crystal; case; theory; remark; initial-state chemical shift of the O 1s binding energy from its mean in the defect-free film [eV]; initial-state O 1s core-level shift (CLS) from the same atom's binding energy in the pristine structure [eV]
melt-quenched amorphous InGaZnO4 (quench rate 270 K/ps); "O atom (neighbours Ga at 1.86 Å (which has 4 O), Zn at 1.96 Å (5 O), In at 2.22 Å (6 O), In at 2.30 Å (5 O); 1.55 Å from the defect) at an O vacancy (charge +2; the missing O was bonded to 3 In and 1 Zn; nearest metals In at 1.8 Å, Zn at 2.2 Å, In at 2.4 Å, In at 2.6 Å and Zn at 3.3 Å)"; r2SCAN; "not checked against measurements; a learned potential made the glass; includes a lasting rearrangement of the glass; without the cell's charged background, about 0.2 eV higher per unit of positive charge; with the core hole its sign may differ"; 0.92; 1.38